Simulation summary

formula	symmetry	case	method	remark	result
UAu2Al(100) surface	Pnma	U-terminated, with Al beneath	DFT (r2SCAN)	-	outward relaxation of surface U atoms relative to the slab center -0.14 angstrom
Mg3Se2S	Cc	point defect Al_Mg, Wyckoff position 4a at (0.0, 0.24, 0.51), chemical potentials most favourable to the defect	r²SCAN+rVV10 with HSE06 band edges	further charges may be stable	formation energy with the Fermi level at midgap -0.46 eV
AlNb0.25Ta0.75O4	C2/m	random solid solution	hybrid DFT (HSE06)	-	computed energy gap 5.41 eV
rutile TiO2	P42/mnm	F on O's site next to a vacancy of O	hybrid DFT (HSE06)	sensitive to the host's soft mode; F_O–v_O(+3) may not be converged	net magnetic moment of the defect with charge +3 0 μ_B
WZ indium monophosphide	-	point defect In_P	r²SCAN+rVV10 with HSE06 band edges	-	0–0 transition energy for hole capture starting from charge state -1 0.88 eV; relaxation energy for hole capture in charge state -1 0.16 eV; average vibrational quantum for hole capture by a center of charge -1 23 meV; Huang–Rhys factor (lower bound) for hole capture in the -1 charge state 7.0; classical hole capture barrier from the configuration coordinate diagram (initial charge -1) 0.81 eV; peak photon energy emitted if hole capture by the -1 charge state is radiative 0.72 eV
ScSn2(101) surface	I4_1/amd	Sc-terminated, with Sn, Sn, Sc and Sn beneath	DFT (r2SCAN)	-	γ_surf 0.95 J/m2
Sr6SnO8	Fm-3m	Sn on Sr's site	r²SCAN with HSE06 band edges	further charges may be stable	(0/+2) CTL above the VBM 2.61 eV; (0/+2) CTL below the CBM 1.36 eV
YNiSn(0001) surface	P-62m	Ni2Sn3-terminated, with Y3Ni beneath	DFT (r2SCAN)	-	electron work function 4.65 eV
zinc tantalate	Pbcn	point defect V_O, defect on 8d at 0.22, 0.46, 0.57, under the growth conditions where it forms most easily	r²SCAN with HSE06 band edges	further charges may be stable	energy of formation for net charge +2 with the electron chemical potential at the VBM -5.21 eV; energy of formation for net charge 0 with the electron chemical potential at the VBM 1.86 eV
Sc3FeSi3(20-1) surface	C2/m	Sc-terminated, with Sc2Si beneath	DFT (r2SCAN)	-	mean in-plane tensile surface stress 0.8 N/m
Mn2GeC(0001) surface	P6_3/mmc	Ge-terminated, with Mn beneath	DFT (r2SCAN)	-	electron work function 5.23 eV
BaNiPdO4(101) surface	Imma	terminated by half a layer of Ni, with Ba beneath, from the bulk band edges	r²SCAN+U	-	ionization potential 2.03 eV